DFT results

Mg7Pd2In2 (Immm) by r2SCAN → DOS at the Fermi level 0.28 per eV per atom
CrRbO₃Cl (P2₁/c) by r2SCAN → Vzz at the Rb nucleus 2.60 ×10²¹ V/m², electric field gradient asymmetry η at the rubidium nucleus 0.87, magnitude of CQ(Rb) 8.41 MHz, highest-frequency Rb NQR line 4.71 MHz, Vzz at the Cr nucleus 5.96 ×10²¹ V/m², electric field gradient asymmetry η at the chromium nucleus 0.10
C2H6N2O (P212121) by HSE06 → calculated smallest valence-to-conduction band separation at the same k-point 6.08 eV, calculated electronic band gap Eg with SOC included 6.07 eV
GaPdBa (C2/m) by r2SCAN → volume-normalized absorption cross section of a small nanosphere in water (400–700 nm) 32 μm²/μm³, volume-normalized absorption cross section of a small nanosphere in water (700–1350 nm) 5.4 μm²/μm³
CoMgFrF₆ (Imma) by r2SCAN+U → average atomic basin volume of francium from Bader analysis 39.7 Å3, average atomic basin volume of magnesium from Bader analysis 4.4 Å3, average atomic basin volume of cobalt from Bader analysis 7.1 Å3, average atomic basin volume of fluorine from Bader analysis 14.4 Å3
weberite-type U₂Ba₂O₇ by r2SCAN+U → average atomic basin volume of barium from Bader analysis 24.8 Å3, average atomic basin volume of uranium from Bader analysis 15.7 Å3, average atomic basin volume of oxygen from Bader analysis 15.7 Å3
SnCeLiCl₆ (P3̄1c) by r2SCAN+U → spacing between the uppermost valence band and the next one of like spin 0.00 eV, absolute VBM↑–VBM↓ separation 0.68 eV
V₂N (Pbcn) by r2SCAN → calculated band gap Eg 0.00 eV
In₃Cu₈Zr (R3m) by r2SCAN → plasma frequency 3.44 eV, root mean square (RMS) electron velocity on the Fermi surface 5.04 ×10⁵ m/s, ρλ 24.2 ×10⁻¹⁶ Ω m², ωp,min 3.43 eV, maximum plasma energy ħω_p 3.45 eV, resistivity × MFP along the best axis 23.7 ×10⁻¹⁶ Ω m²
MnRh5B2 (Immm) by r2SCAN → shear modulus 86.6 GPa, Young's modulus 230 GPa, Poisson's ratio 0.33, density 10 g/cm³, bulk modulus B 220 GPa, universal anisotropy index (5G_V/GR + KV/KR − 6) 0.88
AlZnB (P3̄m1) by r2SCAN → Zn 3d partial density of states at the Fermi level per eV per Zn atom 0.008, Al 3p partial density of states at the Fermi level per eV per Al atom 0.17, B 2p partial density of states at the Fermi level per eV per B atom 0.10
Bi₃Y₂La (P3̄m1) by r2SCAN+rVV10 → V/N 32.8 Å³ per atom
Ni₂LaSb₂ (C2/m) by r2SCAN → R(450 nm) 42 %, R(550 nm) 45 %, R(633 nm) 49 %, R(650 nm) 50 %
W₂SiP (P4mm) by r2SCAN → Im ε_inter at ħω = 3 eV 17, Im ε_inter at ħω = 5 eV 18
Sn₂CuPdMg₂Li₂ (P4̄m2) by r2SCAN → E_form -0.43 eV per atom
PdRuMo₂ (I4/mmm) by r2SCAN → CIE L* 85, a* value 0.00, b* 0.00, CIELAB chroma C* 0.00
Cu₃RhMg₂ (R3̄m) by r2SCAN → mean Bader effective charge QB of Mg 1.57 e, mean Bader effective charge QB of Rh -1.72 e, mean Bader effective charge QB of Cu -0.47 e
Sc2C (P-31m) by r2SCAN → V/N 16.8 Å³ per atom
In₅Te (Cmmm) by r2SCAN → average atomic basin volume of indium from Bader analysis 27.0 Å3, average atomic basin volume of tellurium from Bader analysis 35.3 Å3
AgNa₂AsSe₄ (I4̄) by r2SCAN+rVV10 → E_hull 45 meV atom⁻¹, cohesive energy 2.97 eV per atom, density 4.38 g/cm³
Ir₅VNb₄ (P4/mmm) by r2SCAN → density of states at the Fermi level with spin-orbit coupling 0.74 per eV per atom, atomization energy per atom with SOC 6.79 eV per atom
CoEr₅Sb₂ (Pnma) by r2SCAN+rVV10 → DOS at the Fermi level 0.57 per eV per atom
ZnPd₉Fe₂ (P4/mmm) by r2SCAN → Fe 3d partial density of states at the Fermi level per eV per Fe atom 0.46, Pd 4d partial density of states at the Fermi level per eV per Pd atom 0.69, Zn 3d partial density of states at the Fermi level per eV per Zn atom 0.010
YGdLi₂F₈ (I4̄) by r2SCAN → net spin moment 0.58 μB/atom